Computed values

compound; space group; system; method; remark; result
H3O⁺-mediated Si–O bond hydrolysis in Si(OH)2F–OSi(OH)3 (SiO2 cluster model) in aqueous solution; -; associative attack at 1 molar etchant, with 6 more water molecules included explicitly; LC-ωPBE-D3(BJ)/SMD//B3LYP-D4; "this method missed its lab check; probably too high, as the hydronium must stay beside the bond"; "free energy of the pre-reaction complex with respect to the isolated reactants at 25 °C 14.1 kJ mol⁻¹; G_rel of the Si–O bond-forming, H-transfer transition state TS1 (25 °C, zero at separated reactants) 53.9 kJ mol⁻¹; Gibbs free energy of the first intermediate (adduct) relative to the separated reactants at 25 °C 49.8 kJ mol⁻¹; free energy of the hydrogen-transfer transition state TS2 with respect to the isolated reactants at 25 °C 57.4 kJ mol⁻¹; ΔG of the second intermediate vs. separated reactants (adduct, 25 °C) 57.8 kJ mol⁻¹; Gibbs energy ΔG of the Si–O bond-breaking transition state TS3 at 25 °C referenced to infinitely separated reactants 63.2 kJ mol⁻¹"
zinc oxide; -; complex of interstitial H and N at the O position, total magnetization (μB): 1 for q = +1, 0 for q = 0, metastable minimum for q = 0; r²SCAN; "one charge would lose its carrier to a band; this method missed its lab check"; "ε(+/0) − E_v -0.06 eV; E_c − ε(+/0) 1.31 eV"
bulk PdCl2; Pnnm; etch reaction PdCl2(s) + 2 THF(g) → PdCl2(THF)2(g); rev-vdW-DF2//r2SCAN+rVV10; only r2SCAN+rVV10 has a lab check's verdict; ΔE_overall per atom removed 0.39 eV
rutile (titanium dioxide); -; vanadium at the Ti position, M_tot = 1 μ_B at q = 0, M_tot = 2 μ_B at q = -1; HSE; "depends on the cell's size; such barriers missed their lab check, and real ones can be far lower"; "classical barrier for electron capture at charge state 0 (configuration-coordinate diagram) 0.00 eV; electron capture barrier from Marcus theory (initial charge state 0) 0.00 eV"
Rh-doped Σ5 (310)[001] symmetric tilt grain boundary of bcc Mo; -; areal solute density 1/0.78 nm⁻²; GGA-PBEsol; the same calculation in r2SCAN missed its lab check; segregation energy at the most stable site, relative to a substitutional site in bulk Mo (negative = favorable segregation) -0.83 eV
2H-MoS2; P63/mmc; N on S's site next to W on Mo's site, 2H polytype, at the measured lattice, charge 0, Cs symmetry, local vibrational mode: the highest of 3; RPBE; -; ω_harm 591 cm⁻¹
elementary step CH3CH2CH3* → CH3CH2CH2* + H* on the Al/Cu-terminated θ-CuAl2(101) surface; -; -; rev-vdW-DF2; this method missed its lab check; "E_TS − E_IS, with the adsorbed reactant as initial state 1.59 eV; E_TS − E(gas-phase reactant) 1.31 eV"
S diffusion along the coincidence interface of Ir(111) with bcc Ta(110); -; matched at 6:5 surface cells, rotated by 19.5°, Ta strained by 0.8% and -1.3%; GGA-PBEsol; "the same calculation in r2SCAN missed its lab check; an idealized interface; metastable, as the host can rebuild around the defect; may depend on the cell's width"; "migration energy of the substitutional sulfur–iridium vacancy complex along [-101] 2.21 eV; migration energy of the substitutional sulfur–iridium vacancy complex along [1-21] 2.21 eV"
indium gallium oxide (amorphous, 1 In per 2 Ga); -; "In atom (bonded to 5 O; to 6 O without the defect; 2.28 Å from the defect) at an O vacancy (charge +2; the missing O was bonded to 3 In and 1 Ga; nearest metals In at 2.3 Å, In at 2.3 Å, Ga at 2.5 Å, In at 2.9 Å and Ga at 3.6 Å)"; HSE06 on r2SCAN geometries; "such values missed their lab check, which had only other elements; a learned potential made the glass; includes a lasting rearrangement of the glass"; ¹¹⁵In C_Q 185 MHz
gaseous Nb(N(CH3)2)(CH3)3Cl; -; -; ωB97X-D3(BJ); -; μ 4.17 D
cyclo[CCCH2CH2CCHCH2CH2](ads) + O(ads) → cyclo[CCCH2CH2CCCH2CH2](ads) + OH(ads) on Ir(100); -; -; optB88-vdW//rev-vdW-DF2; not checked against measurements; energy change of the surface reaction, each species adsorbed on its own -0.54 eV
Si(100)-(2×1):H,OH with one of each on every dimer and all OH along the same edge of the row; -; "C atom (in a molecule with no bond to the surface; bonded to H and 2 C; one of 4 alike) of intact adsorbed benzotriazole, adsorbed at a surface density of 0.85 × 10¹⁴ per cm²"; PBEsol ΔSCF on r2SCAN+rVV10 geometries; "its lab check passed, but had no case like this; the surface is metastable, as it has a lower form"; C 1s binding energy (referenced to the vacuum level of the adsorbate-free surface, calibrated to one measured line) 290.02 eV
Si–Si bond oxidation by H2O2 in the presence of HF in water (SiH(SiH3)(OH)-SiH3 cluster model of Si); -; one-step oxidation by 1 molar preassociated etchant with 3 added explicit waters; ωB97M-V/C-PCM//B3LYP-D4; "this method missed its lab check; the change with temperature is unreliable"; log10 of the Eyring rate constant per bond (s⁻¹) at 80 °C and 1 M preassociated etchant -3.7
second intermediate in the aqueous cleavage of the Si-O bond of Si(CH2OH)(OH)2-OSiH3 (a cluster model of a low-k film or a silane's monolayer) by HF; -; "3 further explicit waters, etchant at 1 mol/L, associative path; at this point: adduct"; ωB97M-V/SMD//B3LYP-D4; -; "Wiberg index of the scissile Si–O bond to the leaving group 0.35; IAO atomic charge at the Si centre 1.81 e; IAO charge on the leaving O -0.85 e; Wiberg index of the Si–F bond just formed 0.50"
amorphous In-Ga-Zn-O (In:Ga:Zn = 4:1:1); -; O atom (bonded to 3 In and 1 Ga at 1.94 to 2.30 Å), defect-free quenched configuration #6; LAK on r2SCAN geometries; "such values missed their lab check; a learned potential made the glass"; ¹⁷O C_Q -2.28 MHz
cubic calcium fluoride; -; C at the F position; DD-RSH-CAM; -; "zero-phonon transition energy for electron capture by the q = +3 defect 6.83 eV; reorganisation energy λ for electron capture by a centre of charge +3 5.28 eV; ⟨ħω⟩ (e⁻ capture, initial q = +3) 9 meV; Huang–Rhys factor (lower bound) for electron capture in the +3 charge state 603.0; classical barrier height E_b for radiationless electron capture at defect charge +3 0.11 eV; photoluminescence peak energy for radiative recombination of a conduction-band electron with the defect in charge state +3 1.54 eV"